DFT results

monoclinic intermetallic V10Fe in C2/m
functional: MACE-MPA-0 (machine-learned potential)
bulk modulus B: 208 GPa

Au2HgSiS3Se in Cm
functional: LDA
remark: doubtful: the gap is so narrow that the bands may be inverted
me*: 0.27 mₑ

hexagonal intermetallic BaSn in P63/mmc
functional: PBEsol
ΔHf: -0.51 eV/atom

AuSb4 in I41/a
functional: r2SCAN
V/N: 29.0 A^3/atom

orthorhombic barium bismuth arsenide Ba3BiAs4 in Immm, +2.25% [001] uniaxial strain
functional: PBEsol
calculated energy gap: 0.00 eV

Ca3YNP2 in Immm, -1.5% uniaxial strain along [001]
functional: r2SCAN
directionally averaged hole effective mass (harmonic mean): 0.304 mₑ
elastic strain energy: 2.300 meV/atom
tension-positive uniaxial stress: -2.163 GPa

rhombohedral In2Pb3S3Te3 in R3m
functional: r2SCAN+rVV10
D_calc: 6.933 g/cc
mean nearest-neighbor separation: 2.832 Å
lattice parameter a: 4.170 Å
lattice constant c: 63.47 Å
average distance from the Pb site to its 3 nearest neighbors: 2.823 Å

monoclinic lithium manganese oxide Li7Mn5O12 in P2/m
functional: r2SCAN
calculated energy gap: 0.00 eV